Within GGA-PBE, GeIrRuSi (space group Pmn21, #31) is found to have an atomic volume of 14.6 Å3/atom.

Within SCAN, L10 CuNi (remark: doubtful) is found to have a near-Fermi-level density of states (DOS, window half-width ≈ 0.2 eV) of 1.028 states/eV per atom.